Simulation summary

Q: What does DFT-HSE06 give for an interstitial O defect in the near-interface region of model 2 of the SiO2/Si(001) stack (5.7 Å past interface 2 into the amorphous SiO2, for q = 0 bound to 1 O + 1 Si, for q = -2 bound to 2 Si) (remark: one site in one model)?
A: The net spin moment, q = -2 is 0.00 μB, the shortest bond length of the O atom, to Si, charge state -2 is 1.597 Å and the IAO atomic charge of O for the defect in charge state -2 is -0.94 e.

Task: estimate the DFT-HSE06 result for a Ga vacancy near the interface between HfO2 and GaN(0001) (in GaN, 3.5 Å from interface 1 (GaN (0001), Ga face, against HfO2), 4 N neighbours) (remark: one site in one model).
Answer: net spin moment, q = +1 0.00 μB, minimum N–N distance across the vacancy (q = +1) 1.24 Å and Hirshfeld spin moment of the N atom carrying the most spin, charge state +1 -0.12 μB

Q: What does DFT-HSE06 give for Si on Al's site near the interface of amorphous Al2O3 on amorphous SiO2 (1.7 Å into the amorphous Al2O3 from interface 2, at a site bonded to 4 O) (remark: one site in one model)?
A: The net spin moment, q = +1 is 0.00 μB, the shortest bond length of the Si atom, to O, charge state +1 is 1.598 Å and the IAO atomic charge of Si for the defect in charge state +1 is 1.78 e.

Q: What does DFT-HSE06 give for a-HfO2/a-Al2O3 interface with a nearby oxygen vacancy (4.1 Å from interface 1 in a-HfO2, coordinated by 3 Hf) (remark: one site in one model)?
A: The net spin moment, q = -1 is 1 μB, the minimum Hf–Hf distance across the vacancy (q = -1) is 3.39 Å and the Hirshfeld spin moment of the Hf atom carrying the most spin, charge state -1 is 0.36 μB.

Q: What does DFT-HSE06 give for N replacing O near the interface of an amorphous SiO2 layer on amorphous InGaZnO4 (0.8 Å deep in the a-InGaZnO4 layer measured from interface 1, bonded to 1 Ga, 1 In and 1 Si) (remark: one site in one model)?
A: The net spin moment, q = +3 is 2 μB, the shortest bond length of the N atom, to O, charge state +3 is 1.204 Å, the IAO atomic charge of N for the defect in charge state +3 is -0.21 e and the Hirshfeld spin moment of the O atom carrying the most spin, charge state +3 is 0.83 μB.

Q: What does DFT-HSE06 give for interstitial H near the interface of HfO2 on In-terminated InAs(001) (1.8 Å into the InAs from interface 1, the upper cation-terminated (001) face of InAs against HfO2, bonded to 1 O at charge +1, bonded to 1 In at charge -1) (remark: one site in one model)?
A: The net spin moment, q = 0 is 1 μB, the shortest bond length of the H atom, to As, charge state 0 is 1.510 Å, the IAO atomic charge of H for the defect in charge state 0 is 0.03 e and the Hirshfeld spin moment of the In atom carrying the most spin, charge state 0 is 0.33 μB.

Task: estimate the HSE06+D3(BJ) result for an O vacancy near the interface of amorphous Al2O3 on monolayer MoS2 (2.6 Å from interface 2 in a-Al2O3, coordinated by 3 Al) (remark: one site in one model).
Answer: net spin moment, q = +1 1 μB, minimum Al–Al distance across the vacancy (q = +1) 2.96 Å and Hirshfeld spin moment of the Al atom carrying the most spin, charge state +1 0.38 μB

Q: What does DFT-HSE06 give for an N dangling bond backed by two Al and one Ga, with the N replaced by Se, near the Si3N4/polar Al0.25Ga0.75N interfaces (1.0 Å from the Si3N4/N-face Al0.25Ga0.75N(000-1) interface (interface 2), on the Al0.25Ga0.75N side) (remark: one site in one model; its depth differs with its charge)?
A: The net spin moment, q = +1 is 1 μB, the shortest bond length of the Se atom, to Ga, charge state +1 is 2.373 Å, the IAO atomic charge of Se for the defect in charge state +1 is -0.20 e and the Hirshfeld spin moment of the N atom carrying the most spin, charge state +1 is 0.65 μB.

Q: What does DFT-HSE06 give for interstitial O near the interface of Al2O3 on Al0.25Ga0.75N(0001) (4.8 Å into the Al0.25Ga0.75N from interface 1, the Ga face, (0001), of Al0.25Ga0.75N against Al2O3, bonded to 2 Al + 2 Ga at charge +2, bonded to 3 Al at charge -2) (remark: one site in one model; the defect moves or rebonds away from this site)?
A: The net spin moment, q = 0 is 0.00 μB, the shortest bond length of the O atom, to N, charge state 0 is 1.445 Å and the IAO atomic charge of O for the defect in charge state 0 is -0.57 e.

Q: What does DFT-HSE06 give for In replacing Hf near the interface of an amorphous HfO2 layer on amorphous InGaZn4O7 (2.6 Å from interface 1 in a-HfO2, coordinated by 7 O) (remark: one site in one model)?
A: The net spin moment, q = +1 is 0.00 μB, the shortest bond length of the In atom, to O, charge state +1 is 2.100 Å and the IAO atomic charge of In for the defect in charge state +1 is 1.19 e.

Q: What does DFT-HSE06 give for Pt adatom defect on a suspended 1T-ZrS2 monolayer (remark: such sites, shapes and spins missed their lab check)?
A: The total spin moment, charge state -1 is 1 μB, the shortest Pt–S interatomic distance at charge -1 is 2.33 Å, the Pt atom height h relative to the outer atomic plane of the sheet at charge -1 is 0.48 Å, the net Bader charge of Pt in the -1 charge state is -0.26 e, the total spin moment, charge state -2 is 0.0 μB and the shortest Pt–S interatomic distance at charge -2 is 2.34 Å.

Q: What does DFT-HSE06 give for a Ga vacancy near the interface between Al2SiO5 and GaN(0001) (4.1-Å depth in GaN relative to interface 2, (000-1) (N-polar) GaN face adjoining Al2SiO5, bonded to 4 N atoms) (remark: one site in one model)?
A: The net spin moment, q = -1 is 2 μB, the minimum N–N distance across the vacancy (q = -1) is 3.38 Å and the Hirshfeld spin moment of the N atom carrying the most spin, charge state -1 is 0.75 μB.

Task: estimate the DFT-HSE06 result for N on Si's site with added H near the interface of pseudomorphic Si0.75Ge0.25 on Si(001) (0.3 Å into the Si from interface 1) (remark: one site in one model).
Answer: net spin moment, q = 0 0.00 μB

Task: estimate the DFT-HSE06 result for interstitial H near the interface of HfSiO4 on Si(001) (0.1 Å into the amorphous HfSiO4 from interface 2, the lower (001) face of Si against HfSiO4, bonded to 2 Si at charge +1, bonded to 1 Si at charge -1) (remark: one site in one model).
Answer: net spin moment, q = +1 0.00 μB, shortest bond length of the H atom, to Si, charge state +1 1.612 Å and IAO atomic charge of H for the defect in charge state +1 -0.13 e

Q: What does HSE06-D3(BJ) on r²SCAN+rVV10 geometries give for single P atom on free-standing 1H-WSe2 (monolayer), two Se vacancies, one per face, at the shortest possible distance (at the transition state for permeation) (remark: bonds of the sheet break open)?
A: The total magnetic moment is 1 μB, the maximum magnitude of an atomic moment opposed to the main moment, PAW-sphere integrated is 0.08 μB, the largest local magnetic moment (magnitude, within the PAW sphere) is 0.53 μB and the calculated Γ–Γ electronic gap with 79 membrane atoms per supercell is 0.75 eV.

Q: What does DFT-HSE06 give for an O vacancy near the HfO2/SiO2/Si0.75Ge0.25(001) interface (Si0.75Ge0.25 strained to Si) (2.8 Å from the upper (001) face of Si0.75Ge0.25, interface 1, into amorphous SiO2, 2 Si bonded) (remark: one site in one model)?
A: The net spin moment, q = 0 is 0.00 μB and the minimum Si–Si distance across the vacancy (q = 0) is 2.69 Å.